Calculated properties

We ran LDA on Pb6S3SeTe2 (P2/m) and found that its calculated smallest direct gap is 0.241 eV. When a (100)-oriented surface of tetragonal Al$_4$As$_5$Ga (I$\bar{4}$) (slab thickness = 9.0 Å) is calculated with HSE06, the calculated smallest direct gap is 1.080 eV.